First-principles data

r2SCAN+SOC gives NiSe7Ta2 in C2/m (remark: The undoped crystal's own electrons and holes change the coefficient by 10 μV/K or more up to 10²⁰ per cm³ at 300 K, up to 10²¹ at 600 K and up to 10²¹ at 900 K, and the second set's often at heavier doping and lower temperature too. Those values, of which some even have their sign reversed, hang on the overlap, and on giving electrons and holes the same relaxation time. r2SCAN can close a real gap. HSE06 gives these bands no gap) a Seebeck coefficient at zero doping and 300 K with 1/τ(E) ∝ DOS(E) of -13 μV/K, a Seebeck coefficient at zero doping and 600 K with 1/τ(E) ∝ DOS(E) of -29 μV/K and a Seebeck coefficient at zero doping and 900 K with 1/τ(E) ∝ DOS(E) of -37 μV/K.
r2SCAN+SOC gives LaMoN3 in R3c (remark: The undoped crystal's own electrons and holes change the coefficient by 10 μV/K or more up to 10¹⁸ per cm³ at 900 K, and the second set's often at heavier doping and lower temperature too. Those values hang on the gap, and on giving electrons and holes the same relaxation time. r2SCAN usually makes a gap too narrow. HSE06 gives these bands a gap of 1.91 eV) a Seebeck coefficient at zero doping and 900 K with 1/τ(E) ∝ DOS(E) of -104 μV/K.